First-principles data

ωB97X-D3(BJ) gives the gas-phase ligand exchange InHF2 + AlH3 → InH2F + AlH2F a In-F distance (reacting bond in the first reactant) of 1.94 Å, a In-F Mayer bond order (reacting bond in the first reactant) of 0.86, a Hirshfeld charge on the In in the first reactant of 0.80 e, a Al-H distance (reacting bond in the second reactant) of 1.59 Å, a Al-H Mayer bond order (reacting bond in the second reactant) of 0.95 and a Hirshfeld charge on the Al in the second reactant of 0.49 e.
r²SCAN gives Br at a vacancy trap on the Ta sublattice of tantalum(III) nitride in No. 189 (the lowest of the inequivalent Ta sites, Br next to 6 N and 1 Ta) a shortest Br-N distance of 2.39 Å, a shortest Br-Ta distance of 2.40 Å and a distance of Br from the nearest ideal Ta site (a vacated one) of 0.68 Å.
PBEsol (partly with r2SCAN force constants) + T-matrix and Boltzmann transport predicts that Pt on Zn's site in wurtzite ZnO in P63mc (neutral, 2 unpaired electrons, Pt relaxed off the site, 1e20 defects/cm³, averaged over directions) (remark: the same calculation in r2SCAN missed its lab check; leaves out scattering by the defect's spin or reorientation; sensitive to a small gap between the defect's levels) has a lattice thermal conductivity at 200 K of 27.7 W/(m K), a lattice thermal conductivity at 400 K of 17.3 W/(m K) and a lattice thermal conductivity at 600 K of 12.3 W/(m K).
r²SCAN predicts that an O vacancy in amorphous In-Zn oxide (In:Zn = 1:1) (Fermi level at the conduction band minimum, against ½O2) (remark: a learned potential made the glass; not checked against measurements) has a standard deviation over samples of the formation energy at the most stable site (charge +2) of 0.19 eV.
LAK ΔSCF on r2SCAN geometries predicts that a Zn atom (with a share of the trapped electrons; neighbours O at 1.92, 2.03 and 2.25 Å; nearest metal Ga at 2.37 Å; 2.36 Å from the defect) at interstitial H (charge -1; as a hydroxyl; nearest metals Zn at 2.3 Å, Zn at 2.4 Å, Zn at 2.4 Å, Zn at 2.7 Å and Ga at 2.9 Å) in amorphous gallium-zinc oxide (1:2 Ga:Zn) (remark: not checked against measurements; a learned potential made the glass; it may ionize in a larger cell; metals trap two of the electrons, and in HSE06 such forms are almost never as stable as charge +1; includes a lasting rearrangement of the glass; without the cell's charged background, about 0.2 eV higher per unit of positive charge) has a core-level Zn 2p binding-energy shift (relative to its element's mean in the defect-free film) of -0.21 eV.
r²SCAN gives the recoil ejection of HfF from the surface of reconstruction of clean monoclinic HfO₂(001) in which 2 F were then put in place of O at 0.9 per nm² (kick along the outward normal to the group HfF as a whole with ligands that it shared with its neighbours, which has 5 Hf-O and 1 F-Hf bonds to the surface and whose Hf lies 1.20 Å below the highest atom, 1.06 nm² cell at 0 K) a mean length of its Hf-O bonds to the surface (before the kick) of 2.09 Å, a length of its F-Hf bond to the surface (before the kick) of 2.06 Å, a Hf-F bond length within the group (before the kick) of 2.28 Å, a total Bader charge of the group (before the kick) of 1.84 e, a Bader charge of the kicked Hf (before the kick) of 2.61 e and a mean Bader charge of the Hf bonded to it (before the kick) of 2.60 e.
LDA gives a rutile TiO₂ supercell (16 formula units) with 1 La substituting for Ti and 1 Cl for O (lowest arrangement found, stress-free, space group P1, the ideal rutile cell's axes a ≤ b, single domain at 0 K and fixed strain) (remark: the same calculation in r2SCAN+rVV10 missed its lab check; the rutile cell can't hold a distortion that may lower it; functionals disagree on whether it's polar; the cell is polar, so this may be a frozen ferroelectric's response; undoped rutile TiO2 comes out much too soft) a permittivity between fields of ±1 MV/cm (along a) of 81.3, a polarization induced by 1 MV/cm (along a, in the stiffer sense) of 6.60 μC/cm², an energy density stored at 1 MV/cm (along a, in the stiffer sense) of 3.12 J/cm³, a polarization induced by 1 MV/cm (along a, in the softer sense) of 7.61 μC/cm² and an energy density stored at 1 MV/cm (along a, in the softer sense) of 3.77 J/cm³.
r2SCAN molecular dynamics gives the recoil ejection of WO from the surface of pristine W(110) after an uptake of 1.2 O atoms nm⁻² (kick along the outward normal to the group WO as a whole with ligands that it shared with its neighbours, which has 10 W-W and 2 O-W bonds to the surface and whose W lies 1.16 Å below the highest atom, 0.85 nm² cell at 0 K, one trajectory after a recoil of 11.56 eV, the departing fragment being the kicked atoms with any ligands that hung on them, less any that have broken away) a kinetic energy of the departing fragment along the normal (at 16.13 fs) of 9.88 eV, a kinetic energy of the departing fragment along the normal (at 33.46 fs) of 7.62 eV, a kinetic energy of the departing fragment along the normal (at 54.46 fs) of 5.41 eV, a kinetic energy of the departing fragment along the normal (at 78.46 fs) of 3.96 eV, a kinetic energy of the departing fragment along the normal (at 105.46 fs) of 2.82 eV and a kinetic energy of the departing fragment along the normal (at 138.46 fs) of 1.31 eV.
r2SCAN+rVV10 gives a slab model of the orthorhombic Pca21 ZrO₂ (111) surface (free-standing, 5 cation layers) (polar axis c, with 4 × (O replaced by 2 F) on each face per 46 Å² cell) (remark: not checked against measurements; includes the effect of the field from its faces' net charge) an excess energy per surface area (mean of both faces, relative to the crystal and free HF and H2O at 0 K) of -1.045 J/m² and an energy relative to the bulk monoclinic (P21/c) phase and free HF and H2O at 0 K of -263.7 meV per cation.
rev-vdW-DF2 on r2SCAN+rVV10 geometries gives one H2O molecule in amorphous GeSe₂ network (at one cell's lowest site, centred 3.08 Å from the nearest atom of the undisturbed glass, closest contact H to Se 2.54 Å) (remark: not checked against measurements; a learned potential made the glass) a solution energy (from the free gas, negative if bound) of -0.50 eV.
r²SCAN predicts that a Ga atom (bonded to 4 O; 3.18 Å from the defect) at interstitial H (charge +1; as a hydroxyl; nearest metals Ga at 2.5 Å, In at 2.9 Å, In at 2.9 Å, Ga at 3.0 Å and Ga at 3.2 Å) in amorphous indium-gallium oxide (1:2 In:Ga) (remark: such values missed their lab check; a learned potential made the glass; the structure isn't a minimum in HSE06; the sign means little, as η is near 1) has a quadrupole coupling C_Q of ⁷¹Ga of 17.4 MHz and a field-gradient asymmetry η of 0.91.
B3LYP-D4/C-PCM gives the first intermediate in the aqueous cleavage of the Si-N bond of SiF₃-NHSi(NH₂)₃ (a cluster model of silicon nitride) by HF with H₃O⁺ (3 further explicit waters, etchant at 1 mol/L, its parts already together, associative path; at this point: adduct) a Si-N distance (bond to the leaving group) of 1.732 Å.